First-principles data

Au₈Sn₃ (C2/m) | PBEsol | energy of formation: -0.07 eV per atom
Pb₄GeS₂Se₃ (R3m) | r2SCAN | density: 7.386 g/cm³ | mean distance to the nearest neighbour: 2.909 Å | lattice constant a: 4.221 Å | lattice constant c: 52.56 Å | mean distance from the Ge site to its 6 nearest neighbours: 2.857 Å
AuRhO2 (P63/mmc) | r2SCAN | elastic constant C33: 394.6 GPa | elastic constant C44: 29.81 GPa | Poisson's ratio (Hill average): 0.377 | longitudinal speed of sound in a polycrystal: 4.870 km/s | transverse speed of sound in a polycrystal: 2.161 km/s | elastic Debye temperature: 310.8 K
Nb₄P₅ (I4/m), under biaxial strain of +1% in the (001) plane | LDA | density of states within about 0.2 eV of the Fermi level: 0.561 states/eV per atom
Zn₂Si₂PSb₂As (C2), under biaxial strain of +1.5% in the (001) plane | PBEsol (remark: doubtful: the gap is so narrow that the bands may be inverted) | mean electron mass: 0.06 electron masses
BaAu2AlSn (P4/nmm), at 1 GPa | r2SCAN | volume: 24.2 Å³ per atom
NaC (I41/acd) | G0W0+BSE | binding energy of the lowest direct exciton: 1.542 eV | energy of the lowest bright exciton: 5.418 eV | refractive index at 589 nm with excitons: 1.625
BaTi₂GaO₆ (Cm) | r2SCAN | energy of formation: -2.84 eV per atom
SiS2 (I4/mcm) | HSE06+D3(BJ) | calculated band gap: 3.85 eV
La₁₈Ir₃CoNi₂ (P1̄) | r2SCAN | lattice constant a: 7.780 Å | lattice constant b: 10.41 Å | lattice constant c: 11.98 Å | density: 6.511 g/cm³ | mean distance to the nearest neighbour: 2.823 Å | shortest distance from Ni to its first shell of neighbours: 2.833 Å
Ti4CrS4 (I4/m) | PBEsol | density of states within about 0.2 eV of the Fermi level: 0.494 states/eV per atom
WOCl4 (I4) | DD-RSH-CAM | calculated smallest direct gap: 3.701 eV
Bi₆Se₅ (C2/m) | r2SCAN | energy of formation: -0.15 eV per atom
Cu₆BiSbSe₈ (Amm2), under biaxial strain of +3.6% in the (001) plane | HSE06 | calculated band gap: 0.00 eV
Yb4Sb2O (I4/mmm), on the lattice of Yb4As2O | HSE06 (remark: 4f levels left out) | calculated smallest direct gap: 1.173 eV | median energy of the optical transitions: 4.563 eV
InGa2Se4 (P-42m) | r2SCAN | volume: 27.8 Å³ per atom